Task: estimate the r2SCAN meta-GGA result for Ag3GaS3 [P21/c].
Answer: mean atomic volume 20.6 Å^3/atom

Task: estimate the r2SCAN+rVV10 result for Y4Te3 [I-43d].
Answer: density of states at the Fermi level 0.26 per eV per atom

Q: What does r2SCAN meta-GGA give for Cr3Co5 [Cmmm]?
A: The R at λ = 450 nm is 63 %, the R at λ = 550 nm is 60 %, the R at λ = 633 nm is 61 % and the R at λ = 650 nm is 61 %.

Q: What does r2SCAN meta-GGA give for Ba4Sc3O10 [I4/mmm]?
A: The d ln M/d ln V is 0.27 and the bulk modulus is 111 GPa.

Task: estimate the r2SCAN meta-GGA result for Ca6Zn5Si [Cmmm].
Answer: PDOS(E_F) of calcium 3d orbitals per eV per atom of Ca 0.48, PDOS(E_F) of zinc 3d orbitals per eV per atom of Zn 0.004 and PDOS(E_F) of silicon 3p orbitals per eV per atom of Si 0.24

Q: What does r2SCAN meta-GGA give for Ca4Co3C5 [P-1]?
A: The 44 component of the elastic stiffness tensor in Voigt notation is 78.0 GPa, the 55 component of the elastic stiffness tensor in Voigt notation is 38.0 GPa, the 66 component of the elastic stiffness tensor in Voigt notation is 17.1 GPa, the 14 component of the elastic stiffness tensor in Voigt notation is 0.8 GPa, the 15 component of the elastic stiffness tensor in Voigt notation is -1.3 GPa and the 16 component of the elastic stiffness tensor in Voigt notation is -0.1 GPa.

Q: What does r2SCAN meta-GGA give for Mg4RhPd3 [R-3m]?
A: The PDOS(E_F) of rhodium 4d orbitals per eV per atom of Rh is 0.23 and the PDOS(E_F) of palladium 4d orbitals per eV per atom of Pd is 0.10.

Q: What does r2SCAN+U give for CoMnAlO4 [P4122]?
A: The mean atomic volume is 10.1 Å^3/atom.

Task: estimate the r2SCAN+rVV10 result for TiNbSe4 [C2/m].
Answer: mean atomic volume 22.0 Å^3/atom

Measurements on ZnS (phase not stated) find an electronic permittivity of 5.13 (single crystal, square of refractive index extrapolated to long wavelength, prism refraction). Measurements on ZnS (wurtzite, P63mc) find a size of the birefringence of 0.02. Measurements on ZnS (zincblende, F-43m) find a refractive index of 2.36 (single crystal, n0).
Task: estimate the r2SCAN shifted to the HSE06 gap result for 15R-ZnS.
Answer: zero-frequency electronic refractive index 2.28, high-frequency dielectric constant 5.21, real refractive index (589 nm) 2.37, long-wavelength refractive-index anisotropy 0.007, optical birefringence at 589 nm 0.008 and Abbe number 20

Task: estimate the r2SCAN meta-GGA result for CuZn2Ga [Cmcm].
Answer: plasma frequency 6.84 eV, RMS Fermi velocity 9.21 ×10⁵ m/s, ρλ 11.2 ×10⁻¹⁶ Ω m², min. plasma freq. 5.01 eV, max. plasma freq. 7.65 eV and ρ_0λ along the best axis 9.37 ×10⁻¹⁶ Ω m²

Q: What does r2SCAN meta-GGA give for Ba3Au2Ge2 [Immm]?
A: The wavelength of the reflectance dip is 660 nm and the reflectance at the dip is 38 %.

Task: estimate the r2SCAN meta-GGA result for the Mössbauer hyperfine parameters of 193Ir in ScHfIr4Si2 [Amm2].
Answer: average isomer shift relative to Ir metal 0.30 mm/s

Q: What does r2SCAN meta-GGA give for Hf2Ni4GaAl [P-3m1]?
A: The 4p orbital population per Ga atom (occupied states) is 2.6, the mean energy of the filled gallium 4p states measured from the Fermi level is -3.24 eV, the 3p orbital population per Al atom (occupied states) is 2.5 and the mean energy of the filled aluminum 3p states measured from the Fermi level is -3.09 eV.

Task: estimate the HSE06 hybrid DFT result for BaGa2SnS6 [C2/c].
Answer: calculated minimum direct energy gap 1.29 eV, calculated E_g (with SOC) 1.26 eV and calculated direct band gap with SOC 1.26 eV

Task: estimate the r2SCAN+rVV10 result for RaLaCuTe3 [Cmcm].
Answer: calculated band-gap energy 1.06 eV

Q: What does r2SCAN meta-GGA give for Sc3Rh2Ga4 [C2/m]?
A: The 3d orbital population per Sc atom (occupied states) is 1.8, the mean energy of the filled scandium 3d states measured from the Fermi level is -2.11 eV, the 4d orbital population per Rh atom (occupied states) is 8.3, the mean energy of the filled rhodium 4d states measured from the Fermi level is -2.59 eV, the 4s orbital population per Ga atom (occupied states) is 1.1 and the mean energy of the filled gallium 4s states measured from the Fermi level is -6.74 eV.

Q: What does r2SCAN meta-GGA give for Zr6PdGe2 [P-62m]?
A: The density of states at the Fermi level is 0.87 per eV per atom.

Q: What does r2SCAN meta-GGA give for La2Rh4ZnSi3 [P-4m2]?
A: The Re ε_r at 633 nm wavelength is -1.3 and the Im(ε) at 633 nm is 16.

Q: What does r2SCAN meta-GGA give for FePt6In [P4/mmm]?
A: The E_form is -0.37 eV/atom.

Q: What does r2SCAN meta-GGA give for Mo6PtGe [Pm-3]?
A: The density of states at the Fermi level is 0.46 per eV per atom.

Q: What does r2SCAN+rVV10 give for C9H6N3O7Tb [P-1]?
A: The 45 component of the elastic stiffness tensor in Voigt notation is 1.6 GPa, the 46 component of the elastic stiffness tensor in Voigt notation is 4.1 GPa and the 56 component of the elastic stiffness tensor in Voigt notation is 0.4 GPa.

Task: estimate the r2SCAN+rVV10 result for K3Ce3SnSe8 [R-3m].
Answer: density of states at the Fermi level 0.83 per eV per atom

Task: estimate the r2SCAN+rVV10 result for In2TeSe2 [C2/m].
Answer: K/G 1.89, longitudinal wave velocity 2.74 km/s, transverse elastic wave velocity v_t 1.53 km/s, Debye-averaged speed of sound 1.70 km/s, θ_D 165 K and amorphous limit of the lattice thermal conductivity 0.34 W/m·K